With r2SCAN+rVV10, we obtain for the etch step (*Si)GeH(OH)2 + HCl(g) → *SiH + GeHCl(OH)2(g) (HCl breaking the last Ge-Si back bond) on Si(111) surface with each topmost Si atom bonded to one H atom (in-plane cell area of 1.15 nm²) (remark: not checked against measurements) an adsorption energy before reaction (negative if bound) of -0.41 eV, a reaction energy (from the separated reactants to the separated products) of -0.31 eV, a reaction energy (from the separated reactants to the adsorbed products, before desorption) of -0.53 eV and a desorption energy of the gaseous product of 0.22 eV.

With HSE06-D3(BJ)//r2SCAN+rVV10 with a CCSD(T) cluster correction, we obtain for the etch step (*O)SiF3 + NH3(g) → *OH + SiF3(NH2)(g) (NH3 breaking the last Si-O back bond; once the site has reacted with 2 HF) on amorphous SiO2 with a surface OH concentration of 4.1 × 10¹⁴ cm⁻² (Si site with initial Si-F bond lengths of 1.56, 1.57 and 1.57 Å and Si-O of 1.60 Å, cleavage of the 1.60 Å bond, 1.45 nm² surface cell) (remark: not checked against measurements; one patch of a glass that a learned potential made; one site of one small amorphous model; the surface is metastable, as it has a lower form) an adsorption energy before reaction (negative if bound) of -0.84 eV, a reaction energy (from the separated reactants to the separated products) of 0.60 eV, a reaction energy (from the separated reactants to the adsorbed products, before desorption) of 0.11 eV and a desorption energy of the gaseous product of 0.49 eV.